DFT results

compound & symmetry & theory & result \\
\hline
Hf2 N2 Th1 & #166 & DFT (r2SCAN) & compression modulus 173 GPa \\
Ga2 Ti5 & #11 & DFT-PBEsol & compression modulus 125 GPa \\
Cs1 O2 Sc1 & #11 & r²SCAN+rVV10 & magnetic moment per atom 0.0 Bohr magnetons per atom \\
yttrium oxycarbonate (Y$_{2}$O$_{2}$(CO$_{3}$)) & #15 & DFT (r2SCAN) & V/N 12 A^3/atom \\